DFT results

With r2SCAN+U, we obtain for Ti₂CrO₅ (P-1, triclinic) a ΔHf of -2.97 eV atom⁻¹. Calculations on YSc4SbAs4 (I4/m) with r²SCAN yield a ΔHf of -1.49 eV atom⁻¹. Calculations on the (100) surface of NiIrSn3 (Pnma) with r²SCAN yield an adsorption energy of intact H₂S (r²SCAN) of -0.17 eV. With HSE06, we obtain for Lu2I2Cl (C2/m) a computed band-gap energy of 0.98 eV.